Computed values

Compound	Symmetry	Functional	Result	measured
β-GaN	-	r2SCAN meta-GGA	high-frequency dielectric constant ε$_∞$ (r2SCAN) 5.52	electronic permittivity 5.35 (zinc blende, single crystal, 300 K)
pyroxene-type BiGaO$_3$	-	HSE06 hybrid DFT	min[E$_{CB2}$(k) − E$_{CB1}$(k)] for k near the CBM (HSE06, up to 5 eV) 1.47 eV	-
MgInGaTe$_4$	I$\bar{4}$	HSE06 hybrid DFT	theoretical direct band gap 2.13 eV	-
In$_3$SiO$_6$	R$\bar{3}$	r2SCAN meta-GGA	bulk elastic modulus 166 GPa	-